Computed values

HSE06 on r²SCAN geometries (VASP) gives Mg substituting for Al at an intrinsic stacking fault (ISF) on (111) in AlSb (aluminum antimonide) [F$\bar{4}$3m] (net charge -1 e) (remark: not checked against measurements; uncertain by about 0.005 eV from the potential step across the fault) a segregation energy (on the site nearest the fault plane, negative if bound, from the side of the polar fault on which the guest's energy is lower) of -0.025 eV. RPBE on rescaled rev-vdW-DF2 geometries gives substitutional O at the Si site 0.6 Å below the Co/Si-terminated CoSi(100) surface (O moves off-site on relaxation) (remark: the same calculation in rev-vdW-DF2 missed its lab check on pure metals) a segregation energy (from the like site 4.4 Å deep, negative if this site is favored) of -2.21 eV. r²SCAN (VASP) gives Sb substituting for Ga at an intrinsic stacking fault (ISF) on (111) in GaAs (gallium(III) arsenide) [F$\bar{4}$3m] (net charge 0 e) (remark: not checked against measurements) a segregation energy (on the site nearest the fault plane, negative if bound) of -0.264 eV and a change in the fault energy per 1% of sites (of the Ga sites, estimated for a dilute random solution) of -4.7 mJ/m². PBEsol on r²SCAN geometries gives Pt on Ti's site at the I2 stacking fault on (0001) in Ti [P63/mmc] (remark: not checked against measurements) a segregation energy (on the site nearest the fault plane, negative if bound) of -0.141 eV and a segregation energy (on the lowest site near the fault, negative if bound) of -0.230 eV. HSE06 on r²SCAN geometries predicts that Al-site Zr at the (11$\bar{2}$0) prism-plane stacking fault in AlN (aluminum nitride) [P6$_{3}$mc] (shift vector 1/2[1$\bar{1}$01], supercell charge +1) (remark: not checked against measurements) has a segregation energy (on the site nearest the fault plane, negative if bound) of -0.151 eV. r²SCAN gives Cu-site Bi at the energy barrier top for 1/2[1$\bar{1}$0] shear on (110) in Cu (copper) [Fm$\bar{3}$m] (remark: not checked against measurements) a segregation energy (on the site nearest the fault plane, negative if bound) of -0.436 eV. RPBE on r²SCAN geometries gives F interstitial at the (111) coherent twin boundary in Rh (rhodium metal) [Fm$\bar{3}$m] (remark: not checked against measurements) a segregation energy (on the lowest site in the fault, negative if bound) of -0.021 eV. PBEsol on r²SCAN geometries gives Ir-site Ta at the energy barrier top for 1/6[11$\bar{2}$] shear on (111) in Ir (iridium) [Fm$\bar{3}$m] (remark: not checked against measurements) a segregation energy (on the site nearest the fault plane, negative if bound) of -0.055 eV and a segregation energy (on the lowest site near the fault, negative if bound) of -0.179 eV. HSE06 on r²SCAN geometries (VASP) predicts that Ti on In's site at the intrinsic stacking fault on (111) in InSb [F-43m] (charge +1) (remark: not checked against measurements; uncertain by about 0.005 eV from the potential step across the fault) has a segregation energy (on the site nearest the fault plane, negative if bound, from the side of the polar fault on which the guest's energy is lower) of -0.068 eV. r²SCAN predicts that the O vacancy at the I1 stacking fault on (0001) in ZnO [P63mc] (charge 0) (remark: not checked against measurements) has a segregation energy (on the site nearest the fault plane, negative if bound) of -0.014 eV. r²SCAN (VASP) predicts that one S atom replacing one Si atom at the (3,1)-type single Shockley SF on (0001) in SiC (silicon carbide) [P6$_{3}$mc] (polytype 4H, Zhdanov numbers along the outward normal of the Si face, net charge 0) (remark: not checked against measurements; a lower structure may be missing) has a segregation energy (on the site nearest the fault plane, negative if bound, from the bulk's cubic site) of -0.087 eV. r²SCAN predicts that Nb on Al's site at the antiphase boundary on (110) in IrAl [Pm-3m] (with a shift of 1/2[1-11], after sliding sideways from the ideal structure) (remark: not checked against measurements; the reference site may not be converged) has a segregation energy (on the site nearest the fault plane, negative if bound) of -1.249 eV. HSE06 on r²SCAN geometries predicts that substitutional Ti solute on the Ga site at a coherent (111) twin boundary in GaSb (gallium antimonide) [F$\bar{4}$3m] (rotational twin, defect charge q = +1) (remark: not checked against measurements) has a segregation energy (on the site nearest the fault plane, negative if bound, from the side of the polar fault on which the guest's energy is lower) of -0.066 eV. HSE06 on r²SCAN geometries gives Fe on Al's site at the antiphase boundary on (110) in AlAs [F-43m] (after sliding sideways from the ideal structure, charge 0) (remark: not checked against measurements) a segregation energy (on the site nearest the fault plane, negative if bound) of -0.309 eV. RPBE on r²SCAN geometries predicts that Al-site Pd at the energy barrier top for 1/6[11$\bar{2}$] shear on (111) in Al (aluminum) [Fm$\bar{3}$m] (remark: not checked against measurements) has a segregation energy (on the site nearest the fault plane, negative if bound) of 0.023 eV and a segregation energy (on the lowest site near the fault, negative if bound) of -0.034 eV. r²SCAN predicts that S on Ta's site at the coherent twin boundary on (112) in Ta [Im-3m] (after sliding sideways from the ideal structure) (remark: not checked against measurements; the reference site may not be converged; a lower structure may be missing) has a segregation energy (on the site nearest the fault plane, negative if bound) of -0.356 eV and a segregation energy (on the lowest site near the fault, negative if bound) of -0.436 eV. PBEsol on rescaled r²SCAN geometries (VASP) gives Pt substituting for Ag at an intrinsic stacking fault (ISF) on (111) in Ag (elemental silver) [Fm$\bar{3}$m] (remark: not checked against measurements) a segregation energy (on the site nearest the fault plane, negative if bound) of 0.033 eV and a segregation energy (on the lowest site near the fault, negative if bound) of -0.001 eV. r²SCAN+rVV10 on rescaled rev-vdW-DF2 geometries gives the Ga_Si defect 0.6 Å beneath the Ni-terminated (100) surface of δ-Ni$_{2}$Si (axes chosen so that b < a < c) (remark: the same calculation in rev-vdW-DF2 missed its lab check on pure metals) a segregation energy (from the like site 3.5 Å deep, negative if this site is favored) of -0.05 eV. PBEsol on r²SCAN geometries predicts that Ga substituting for Ni at the (112) antiphase boundary in NiAl (nickel monoaluminide) [Pm$\bar{3}$m] (1/2[11$\bar{1}$] translation across the fault plane) (remark: not checked against measurements) has a segregation energy (on the site nearest the fault plane, negative if bound) of -0.940 eV. RPBE on r²SCAN geometries gives Nb-site Te at the energy barrier top for 1/2[1$\bar{1}$1] shear on (110) in Nb (niobium metal) [Im$\bar{3}$m] (remark: not checked against measurements) a segregation energy (on the site nearest the fault plane, negative if bound) of -0.204 eV. r²SCAN (VASP) gives Al_Ge at the (111) extrinsic stacking fault in Ge (germanium) [Fd$\bar{3}$m] (net charge -1 e) (remark: not checked against measurements) a segregation energy (on the site nearest the fault plane, negative if bound) of 0.005 eV and a segregation energy (on the lowest site near the fault, negative if bound) of 0.004 eV. PBEsol on rescaled r²SCAN geometries (VASP) predicts that Ge substituting for Ru at an intrinsic stacking fault (ISF) on (111) in Ru (ruthenium metal) [Fm$\bar{3}$m] (remark: not checked against measurements; the reference site may not be converged) has a segregation energy (on the site nearest the fault plane, negative if bound) of 0.433 eV and a segregation energy (on the lowest site near the fault, negative if bound) of -0.056 eV. RPBE on r²SCAN geometries predicts that Ti on Ru's site at the antiphase boundary on (110) in RuAl [Pm-3m] (with a shift of 1/2[1-11], after sliding sideways from the ideal structure) (remark: not checked against measurements) has a segregation energy (on the site nearest the fault plane, negative if bound) of -0.047 eV and a segregation energy (on the lowest site near the fault, negative if bound) of -0.041 eV. BEEF-vdW on rescaled rev-vdW-DF2 geometries predicts that Sn in place of one Ta atom 3.3 Å below the Si-terminated TaSi2(10-12) surface (remark: the same calculation in rev-vdW-DF2 missed its lab check on pure metals; metastable, as a structure with a displaced host atom lies lower; reference state: metastable, as a structure with a displaced host atom lies lower) has a segregation energy (from the like site 4.2 Å deep, negative if this site is favored) of -0.59 eV.